DFT results

compound  system  theory  remark  ZPE [eV]
gaseous PdCl2(cod)⁺  doublet, cation of: dichloro(1,5-cyclooctadiene)palladium  ωB97X-D3(BJ)  -  5.120
gaseous YCl3(NMe3)⁻  doublet, anion of: trichloro(trimethylamine)yttrium  ωB97X-D3(BJ)  -  3.445
gaseous Ru(PF3)5⁻  doublet, anion of: pentakis(trifluorophosphine)ruthenium  ωB97X-D3(BJ)  -  1.409
gaseous AlCl2(iPr-amd)  name: dichloro(N,N'-diisopropylacetamidinato)aluminium  ωB97X-D3(BJ)  -  6.817
gaseous Pt(CO)3(PMe3)  name: tricarbonyl(trimethylphosphine)platinum  ωB97X-D3(BJ)  -  3.781
gaseous Mg(OH)(dmap)  name: (1-dimethylamino-2-propoxo)(hydroxo)magnesium  ωB97X-D3(BJ)  -  5.072
gaseous Cr(C6H6)⁻  sextet, in loosely held pieces, anion of: (benzene)chromium  ωB97X-D3(BJ)  -  2.760
gaseous BMe2(SiMe3)⁻  doublet, anion of: dimethyl(trimethylsilyl)borane  ωB97X-D3(BJ)  more diffuse functions might bind the anion more; the ion is at best metastable  5.055
gaseous B(iPr)3⁺  doublet, cation of: triisopropylborane  ωB97X-D3(BJ)  -  7.734
gaseous MoCl4(thf)2⁻  quartet, anion of: tetrachlorobis(tetrahydrofuran)molybdenum  ωB97X-D3(BJ)  -  6.655
gaseous Co(CF3)(CO)3⁺  doublet, cation of: tricarbonyl(trifluoromethyl)cobalt  ωB97X-D3(BJ)  -  1.056
gaseous SiCl3(iPr-amd)⁻  doublet, anion of: trichloro(N,N'-diisopropylacetamidinato)silane  ωB97X-D3(BJ)  -  6.804